Calculated properties

La2Zn3Al5 [Ibam] by r2SCAN => interband ε2 (3 eV) 18, interband ε2 (5 eV) 8.1